crystal & symmetry & system & method & calculated bandgap energy [eV] \\
\hline
tetragonal GePtO4 & #109 & - & B3PW91 & 3.01 \\
tetragonal FeAgO4 & #82 & ε_biax = +0.8% in the (100) plane & PBEsol+DMFT & 0.00 \\